Computed values

r2SCAN meta-GGA run on HfZr3O8 (space group C222) (remark: doubtful) finished: hole mass (harmonic mean over directions) = 1.964 m_e
r2SCAN+D4 run on C5H10N2Te2 (space group C2/c) finished: hole mass (harmonic mean over directions) = 1.264 m_e
rSCAN run on Cs3ReO4 (space group I-42m) finished: hole mass (harmonic mean over directions) = 3.698 m_e
r2SCAN meta-GGA run on wolframite nickel tungsten oxide (remark: doubtful) finished: hole mass (harmonic mean over directions) = 2.293 m_e
TPSS run on BeHg3Te3S (space group R3m) finished: hole mass (harmonic mean over directions) = 0.142 m_e
HSE06 hybrid DFT run on Hg3Zn2STe4 (space group R3m) (remark: doubtful: the gap is so narrow that the bands may be inverted) finished: hole mass (harmonic mean over directions) = 0.093 m_e
SOGGA11 run on Pb3O4 (trilead tetraoxide) (space group Pbam), +1% uniaxial strain along [100], other dimensions held finished: hole mass (harmonic mean over directions) = 0.844 m_e
r2SCAN+D3(BJ) run on HfZr2S3Se3 (space group R3), -1% uniaxial strain along [11-20] finished: hole mass (harmonic mean over directions) = 0.327 m_e, energy relative to the unstrained cell = 0.991 meV/atom, uniaxial stress, positive in tension = -1.263 GPa
DFT (PBEsol) run on Bi2Ge2S7 (space group C2/m) (remark: doubtful: two programs disagree under PBEsol) finished: hole mass (harmonic mean over directions) = 0.482 m_e
r2SCAN meta-GGA run on ZnSc4As4S (space group R3m), -1.5% uniaxial strain along [11-20], other dimensions held finished: hole mass (harmonic mean over directions) = 1.936 m_e, energy relative to the unstrained cell = 1.534 meV/atom, uniaxial stress, positive in tension = -1.114 GPa
HSE06+D3(BJ) run on C4H4N6S2 (space group C2/c), at 4 GPa (remark: doubtful) finished: hole mass (harmonic mean over directions) = 2.112 m_e
rVV10 run on O1-nickel(IV) oxide (remark: doubtful: it relaxed to a cell whose proportions differ from the given one's by over 8%) finished: hole mass (harmonic mean over directions) = 3.305 m_e
rVV10 run on C16H10ZnN4S4 (space group C2), +1% biaxial strain in the (010) plane finished: hole mass (harmonic mean over directions) = 4.213 m_e, energy relative to the unstrained cell = 0.132 meV/atom, mean in-plane stress, positive in tension = 0.158 GPa
DFT-LDA run on AuCl3 (space group P21/c), +1% biaxial strain in the (001) plane, other dimensions held (remark: doubtful) finished: hole mass (harmonic mean over directions) = 3.064 m_e
rVV10 run on C4H9P7 (space group P21/m) finished: hole mass (harmonic mean over directions) = 1.559 m_e
r2SCAN+D3(BJ) run on Al6Se5S (space group P3m1), at 2 GPa finished: hole mass (harmonic mean over directions) = 0.437 m_e